Q: What does r²SCAN give for Li3Sc(BO3)2 (space group P312, No. 149)?
A: The total magnetic moment per atom is 0.00 μ_B/atom.

Q: What does r²SCAN give for B2 TiRe?
A: The total magnetic moment per atom is 0.00 μ_B/atom.

Q: What does r²SCAN+rVV10 give for Sr3In2Ge (space group Cmcm, No. 63)?
A: The total magnetic moment per atom is 0.00 μ_B/atom.

Task: estimate the r²SCAN+rVV10 result for Cs2AgBiCl6 (space group P-3m1).
Answer: total magnetic moment per atom 0.00 μ_B/atom

Q: What does r²SCAN+rVV10 give for SrSnO3 (space group R-3, No. 148)?
A: The total magnetic moment per atom is 0.00 μ_B/atom.

Q: What does rev-vdW-DF2 give for Sn2SeS (space group Pmc21, No. 26)?
A: The total magnetic moment per atom is 0.00 μ_B/atom.

Task: estimate the r²SCAN result for LiSc2CF3 (space group P63/mmc).
Answer: total magnetic moment per atom 0.00 μ_B/atom

Task: estimate the r²SCAN result for CsAc(CO3)2 (space group R-3m, No. 166).
Answer: total magnetic moment per atom 0.00 μ_B/atom

Q: What does HSE give for Hg2Te2SO8 (space group C2/c, No. 15)?
A: The total magnetic moment per atom is 0.00 μ_B/atom.

Task: estimate the r²SCAN+rVV10 result for BaHf2SnO6 (space group Cm, No. 8).
Answer: total magnetic moment per atom 0.00 μ_B/atom

Q: What does r²SCAN give for LiLuTl2 (space group Fm-3m)?
A: The total magnetic moment per atom is 0.00 μ_B/atom.

Q: What does r²SCAN+rVV10 give for Na3AgBi4 (space group P4/mmm, No. 123)?
A: The total magnetic moment per atom is 0.00 μ_B/atom.

Task: estimate the r²SCAN result for CuZn3 (space group P63/mmc, No. 194).
Answer: total magnetic moment per atom 0.00 μ_B/atom

Q: What does r²SCAN give for Lu2YCu (space group P4/mmm) (remark: the magnetic order is undecided)?
A: The total magnetic moment per atom is 0.17 μ_B/atom.

Q: What does r²SCAN give for YHg2Tl (space group P4/mmm, No. 123)?
A: The total magnetic moment per atom is 0.00 μ_B/atom.

Q: What does r²SCAN give for RbMoO3F (space group P1, No. 1)?
A: The total magnetic moment per atom is 0.00 μ_B/atom.